| Compound | Symmetry | System | Theory | Remark | Result |
|---|---|---|---|---|---|
| CuAl2 | I4/mcm | free-standing 0.75 nm thick (101) film, 12 atomic layers, both faces Al-terminated and cut 0.34 Å above the next Cu layer | PBEsol on rescaled r2SCAN geometries | not checked against measurements | excess energy with respect to bulk at 0 K 0.314 eV per atom; (E − E$_{bulk}$)/A at 0 K (A the nominal surface area) 1.31 J/m² |
| gas-phase reaction PEt3 → PHEt2 + C2H4 | - | - | transition-state theory on r2SCAN-D4//PBE0-D3(BJ) | not checked against measurements | common logarithm of the unimolecular rate coefficient in the high-pressure limit (s⁻¹), 200 °C -17.0; common logarithm of the unimolecular rate coefficient in the high-pressure limit (s⁻¹), 300 °C -11.6; common logarithm of the unimolecular rate coefficient in the high-pressure limit (s⁻¹), 400 °C -7.8 |
| gaseous TaF5 | - | name: tantalum pentafluoride | ωB97X-D3(BJ) | - | zero point energy (ZPE) 0.305 eV; lowest harmonic vibrational frequency 106 cm^-1; maximum harmonic vibrational wavenumber 744 cm^-1 |
| one fluorine atom incorporated on the titanium sublattice of TiSi at 0.8 Å below the Si/Ti-terminated (210) face | - | axes b < c < a, F relaxes off the site | rev-vdW-DF2 | metastable, as the impurity lies lower away from the site | perpendicular height of fluorine measured from the outermost atoms of the clean surface 0.49 Å; shift of F from its lattice site 2.11 Å; minimum F–Si interatomic distance 1.80 Å; minimum F–Ti interatomic distance 2.19 Å; F Bader charge -0.86 e; greatest distance moved by a host atom 0.16 Å |
| lone silver adatom on suspended monolayer 1H-TaS$_2$ with a tantalum monovacancy | - | - | r2SCAN+rVV10 on rev-vdW-DF2 geometries | not checked against measurements; a trap on the path costs more to leave; leaving the opening costs more; noisy, as this method makes the sheet falsely magnetic | activation energy for penetration of the sheet from the site where it lands 0.06 eV |
| gaseous TaCl5(OH2) | - | name: aquapentachlorotantalum | binary-encounter-Bethe (BEB) theory on Hartree-Fock orbitals with an ωB97M-V threshold | not checked against measurements; Hartree-Fock's electronic state may differ from DFT's | electron-impact total ionization cross section (TICS) at 100 eV 20.0 Å²; electron-impact total ionization cross section (TICS) at 200 eV 15.8 Å²; electron-impact total ionization cross section (TICS) at 500 eV 9.25 Å²; electron-impact total ionization cross section (TICS) at 1000 eV 5.59 Å² |
| In-Ga-O in the amorphous phase (In:Ga at. ratio 1:1) | - | In atom (bonded to 6 O; 3.06 Å from the defect) at interstitial H (charge -1; as H on metal; nearest metals Ga at 1.5 Å, In at 1.9 Å, In at 3.1 Å, Ga at 3.2 Å and Ga at 3.2 Å) | r²SCAN | such values missed their lab check, which had only other elements; a learned potential made the glass; usually not the lowest form at this charge | C_Q (e²qQ/h) of ¹¹⁵In 293 MHz; asymmetry η$_Q$ of the quadrupole coupling tensor 0.48 |
| a free-standing (-101) film of 8 cation layers cut from monoclinic (P21/c) HfO2 | - | 2×1 cell, bare | LDA on r2SCAN+rVV10 geometries | not checked against measurements | surface energy γ (mean of both faces) 1.71 J/m²; excess energy over the monoclinic bulk crystal (space group P21/c) 463.5 meV per cation; absolute vacuum-level difference between the two surfaces 0.00 eV |
| polar orthorhombic (Pca21) Hf0.5Zr0.5O2 with Sn on 6.25% of the cation sites | - | stress-free, one quasi-random Hf15Zr15Sn2O64 cell, single domain, axis 1 the long one and 3 along the polarization as counted from fluorite | r²SCAN | not checked against measurements | C$_{44}$ 90 GPa; C$_{55}$ 79 GPa; C$_{66}$ 124 GPa |
| transition state for MoOCl$_4$ + Si(OCH$_3$)(OSiH$_3$)$_3$ → MoO(CH$_3$O)Cl$_3$ + SiCl(OSiH$_3$)$_3$ in the gas phase | - | singlet path; second reactant: a molecular model of a methoxy group; surface modeled: silica | ωB97X-D3(BJ) | - | forming Si–Cl bond length 2.30 Å; MBO of the forming Si–Cl bond 0.63 |
| Ir on Ni's site in amorphous Ni60Nb40 | - | mean over sites | r²SCAN | this method missed its lab check; a learned potential made the glass; only 2 sites gave a value; sites were chosen for an easy hop of the host's atom | Q − Q$_{self}$ for the vacancy hop, with Ni as the self-diffusing atom (barrier difference less binding) -0.02 eV |
| two H sitting in one O vacancy of amorphous InGaZnO$_4$ | - | averaged over sites | HSE | a learned potential made the glass; not checked against measurements; a larger cell would probably lower r2SCAN's barrier at some sites | minimum single-hop activation energy for 2 M–H → H$_2$ (q = 0) 1.31 eV |